## Hf<sub>2</sub>Zr<sub>4</sub>Ga<sub>3</sub>O<sub>3</sub> [No. 1]
PBEsol results
polycrystalline longitudinal elastic wave velocity v<sub>l</sub>: 4.983 km/s
isotropic aggregate V<sub>S</sub>: 2.365 km/s
Debye temperature from elastic constants: 318.5 K

## Ba<sub>2</sub>GaSbO<sub>6</sub> [No. 225]
MACE-MPA-0+D3(BJ) (machine-learned potential) results
polycrystalline longitudinal elastic wave velocity v<sub>l</sub>: 5.989 km/s
isotropic aggregate V<sub>S</sub>: 3.393 km/s
Debye temperature from elastic constants: 473.3 K

## copper thiophosphate [No. 215]
PET-OMAD-S (machine-learned potential) results
polycrystalline longitudinal elastic wave velocity v<sub>l</sub>: 5.656 km/s
isotropic aggregate V<sub>S</sub>: 2.781 km/s
Debye temperature from elastic constants: 363.4 K

## Ag<sub>10</sub>PtAu [No. 69]
PBEsol results
polycrystalline longitudinal elastic wave velocity v<sub>l</sub>: 3.900 km/s
isotropic aggregate V<sub>S</sub>: 1.791 km/s
Debye temperature from elastic constants: 236.1 K